Computed values

Within r2SCAN+rVV10, BaHI2 in C2/m is found to have an electron effective mass m* of 0.77 mₑ. Within r2SCAN+rVV10, C18H18CoN4O6 in P-1, #2 is found to have an electron effective mass m* of 4.40 mₑ. Within r2SCAN+rVV10, CsTmSnCl6 (cesium thulium tin chloride) in P312, #149 is found to have an electron effective mass m* of 2.70 mₑ. Within r2SCAN+U, Ra2CrNbO6 (radium chromium niobium oxide) in Fm-3m, #225 is found to have an electron effective mass m* of 0.76 mₑ. Within r2SCAN+rVV10, SnSbAsSe in R3m, #160 is found to have an electron effective mass m* of 0.35 mₑ. Within DFT (r2SCAN), NaNbF5 in C2/c is found to have an electron effective mass m* of 7.40 mₑ. Y3AgSnS7 in P63 was studied in DFT (r2SCAN), where its electron effective mass m* equals 0.77 mₑ. K2NpTaO6 (potassium neptunium tantalum oxide) in Fm-3m, #225 was studied in DFT (r2SCAN), where its electron effective mass m* equals 6.10 mₑ. CoMnAlO4 (cobalt manganese aluminum oxide) in P4122, #91 was studied in r2SCAN+U, where its electron effective mass m* equals 1.30 mₑ. SrGaOsO6 (strontium gallium osmium oxide) in P312, #149 was studied in DFT (r2SCAN), where its electron effective mass m* equals 3.00 mₑ. Within r2SCAN+U+rVV10, Ag2MnCl6 (silver manganese chloride) in R-3, #148 is found to have an electron effective mass m* of 1.70 mₑ. Within DFT (r2SCAN), Sn4O(PO4)2 in P21/c is found to have an electron effective mass m* of 1.70 mₑ. AgAlP2Se6 in C2, #5 was studied in r2SCAN+rVV10, where its electron effective mass m* equals 0.27 mₑ. Ag2PbGeF8 in P2/m was studied in DFT (r2SCAN), where its electron effective mass m* equals 0.86 mₑ. Within DFT (r2SCAN), Na3WO3N in Pmn21, #31 is found to have an electron effective mass m* of 0.82 mₑ. K2CeYSe4 in P2/m was studied in r2SCAN+rVV10, where its electron effective mass m* equals 2.10 mₑ.